Simulation summary

crystal; space group; theory; result
La3YIn12; No. 123; r²SCAN; "average net Bader charge per La atom 1.22 e; average net Bader charge per Y atom 1.47 e; average net Bader charge per In atom -0.43 e"
CuMgMn4O8; No. 1; r2SCAN+U; "average net Bader charge per Cu atom 1.20 e; average net Bader charge per Mg atom 1.75 e; average net Bader charge per Mn atom 1.79 e; average net Bader charge per O atom -1.27 e"
Cs2NpV3F12; No. 12; r2SCAN+U; "average net Bader charge per Cs atom 0.94 e; average net Bader charge per Np atom 2.37 e; average net Bader charge per V atom 1.80 e; average net Bader charge per F atom -0.80 e"
CrCo4Ni; No. 123; r²SCAN; "average net Bader charge per Cr atom 0.44 e; average net Bader charge per Co atom -0.08 e; average net Bader charge per Ni atom -0.14 e"
ScNi2Cu3; No. 191; r²SCAN; "average net Bader charge per Sc atom 1.65 e; average net Bader charge per Ni atom -0.45 e; average net Bader charge per Cu atom -0.25 e"
NbMnRu2; P4/mmm; r²SCAN; "average net Bader charge per Nb atom 1.27 e; average net Bader charge per Mn atom 0.67 e; average net Bader charge per Ru atom -0.97 e"
Ca3Ga2Ge3; No. 63; r²SCAN; "average net Bader charge per Ca atom 1.36 e; average net Bader charge per Ga atom -0.50 e; average net Bader charge per Ge atom -1.03 e"
BiGa2CrO6; No. 15; r2SCAN+U; "average net Bader charge per Bi atom 1.91 e; average net Bader charge per Ga atom 1.94 e; average net Bader charge per Cr atom 1.93 e; average net Bader charge per O atom -1.28 e"
YH3; P-3c1; r²SCAN; "average net Bader charge per Y atom 1.97 e; average net Bader charge per H atom -0.66 e"
CaLaAgGa; No. 216; r²SCAN; "average net Bader charge per Ca atom 1.34 e; average net Bader charge per La atom 1.30 e; average net Bader charge per Ag atom -1.18 e; average net Bader charge per Ga atom -1.46 e"
Y8Si3PTe3; No. 166; r2SCAN+rVV10; "average net Bader charge per Y atom 1.62 e; average net Bader charge per Si atom -2.21 e; average net Bader charge per P atom -1.95 e; average net Bader charge per Te atom -1.47 e"
zirconium; No. 194; r²SCAN; average net Bader charge per Zr atom 0.00 e